Computed values

ωB97M-V/SMD//B3LYP-D4 with 12 explicit outer waters gives aqueous complex formation ([Y(H₃SiO₄)(H₂O)₇]^2+ + H₃SiO₄^- = [Y(H₃SiO₄)₂(H₂O)₆]^+ + H₂O) (ligand, in any protonation state: silicate) (remark: this method missed its lab check; the method's mean absolute error on like measurements is 2.5 log units) a log10 of the stability constant at 25 °C of 6.6 and a standard Gibbs energy of reaction (Δ_rG°) at 25 °C of -37.9 kJ mol⁻¹.

DLPNO-CCSD(T)/CBS//B3LYP-D4 plus ωB97M-V/SMD solvation with no outer waters gives the solution equilibrium [Rh(H₂O)₆]^3+ + C₅H₇O₂^- <=> [Rh(C₅H₇O₂)(H₂O)₄]^2+ + 2 H₂O with water as the solvent (ligand, in any protonation state: acetylacetonate) (remark: the same calculation in ωB97M-V/SMD missed its lab check; the method's mean absolute error on like measurements is 9.5 log units) a log10 of the stability constant at 25 °C of 32.3.

r²SCAN-D4/SMD//B3LYP-D4 with no outer waters gives the aqueous reaction [Ru(C₃H₂O₄)₂(H₂O)₂]⁻ + C₃H₂O₄²⁻ → [Ru(C₃H₂O₄)₃]³⁻ + 2 H₂O (ligand, in any protonation state: malonate) (remark: the same calculation in ωB97M-V/SMD missed its lab check; the method's mean absolute error on like measurements is 10.1 log units) a log10 of the stability constant at 25 °C of 13.8.

r²SCAN-D4/SMD//B3LYP-D4 with 12 explicit outer waters gives ligand exchange in water ([Pt(NO₃)(H₂O)₃]⁺ + NO₃⁻ ⇄ [Pt(NO₃)₂(H₂O)₂] + H₂O) (ligand, in any protonation state: nitrate) (remark: the same calculation in ωB97M-V/SMD missed its lab check; the method's mean absolute error on like measurements is 2.9 log units) a log10 of the stability constant at 25 °C of -2.0.

ωB97M-V/C-PCM//B3LYP-D4 with no outer waters gives aqueous complex formation ([Ce(H₂PO₄)(H₂O)₇]^2+ + H₂PO₄^- = [Ce(H₂PO₄)₂(H₂O)₆]^+ + H₂O) (ligand, in any protonation state: phosphate) (remark: the same calculation in ωB97M-V/SMD missed its lab check) a log10 of the stability constant at 25 °C of 16.6.

r²SCAN-D4/SMD//B3LYP-D4 with 12 explicit outer waters predicts that the reaction [Ge(H₂O)₄]²⁺ + C₃H₂O₄²⁻ ⇌ [Ge(C₃H₂O₄)(H₂O)] + 3 H₂O in aqueous solution (ligand, in any protonation state: malonate) (remark: the same calculation in ωB97M-V/SMD missed its lab check; the method's mean absolute error on like measurements is 2.9 log units) has a log10 of the stability constant at 25 °C of 10.1.

ωB97M-V/SMD//B3LYP-D4 with no outer waters predicts that the anation of aqueous [Mn(H₂O)₆]²⁺ by Br⁻ yielding [MnBr(H₂O)₅]⁺ + H₂O (remark: this method missed its lab check; the method's mean absolute error on like measurements is 9.3 log units) has a log10 of the stability constant at 25 °C of 6.6 and a standard Gibbs energy of reaction (Δ_rG°) at 25 °C of -37.4 kJ mol⁻¹.

DLPNO-CCSD(T)/CBS//B3LYP-D4 plus ωB97M-V/SMD solvation with no outer waters gives the aqueous-phase ligand substitution [Cd(H₂O)₇]²⁺ + Br⁻ → [CdBr(H₂O)₅]⁺ + 2 H₂O (remark: the same calculation in ωB97M-V/SMD missed its lab check; the method's mean absolute error on like measurements is 9.5 log units) a log10 of the stability constant at 25 °C of 12.4.

ωB97M-V/SMD//B3LYP-D4 with 12 explicit outer waters gives the formation of [Co(C₁₀H₈N₂)(H₂O)₄]²⁺ from [Co(H₂O)₆]²⁺ and C₁₀H₈N₂ with release of 2 H₂O in aqueous solution (ligand, in any protonation state: 2,2′-bipyridine) (remark: this method missed its lab check; the method's mean absolute error on like measurements is 2.5 log units) a log10 of the stability constant at 25 °C of 10.7 and a standard Gibbs energy of reaction (Δ_rG°) at 25 °C of -61.0 kJ mol⁻¹.

ωB97M-V/C-PCM//B3LYP-D4 with no outer waters predicts that the aqueous equilibrium [Ti(H2O)6]³⁺ + C6H4O2²⁻ ⇌ [Ti(C6H4O2)(H2O)4]⁺ + 2 H2O (ligand, in any protonation state: catecholate) (remark: the same calculation in ωB97M-V/SMD missed its lab check) has a log10 of the stability constant at 25 °C of 57.7.

r²SCAN-D4/SMD//B3LYP-D4 with no outer waters gives the aqueous equilibrium [Pd(C2H4NO2)(H2O)2]⁺ + C2H4NO2⁻ ⇌ [Pd(C2H4NO2)2] + 2 H2O (ligand, in any protonation state: glycinate) (remark: the same calculation in ωB97M-V/SMD missed its lab check; the method's mean absolute error on like measurements is 10.1 log units; a structure keeps a stray imaginary mode) a log10 of the stability constant at 25 °C of 22.1.

DLPNO-CCSD(T)/CBS//B3LYP-D4 plus ωB97M-V/SMD solvation with no outer waters predicts that the aqueous equilibrium [Pt(SO4)(H2O)3] + SO4²⁻ ⇌ [Pt(SO4)2(H2O)2]²⁻ + H2O (ligand, in any protonation state: sulfate) (remark: the same calculation in ωB97M-V/SMD missed its lab check; the method's mean absolute error on like measurements is 9.5 log units) has a log10 of the stability constant at 25 °C of 11.3.